DFT results

Formula; Theory; Remark; Activation energy of diffusion, Ea, with any defect formation energy included [eV]
Ag diffusion in bulk hcp Ru; PBEsol; the same calculation in r2SCAN missed its lab check; 5.11
Cl lattice diffusion in face-centred cubic Rh; RPBE; the same calculation in r2SCAN missed its lab check; 2.60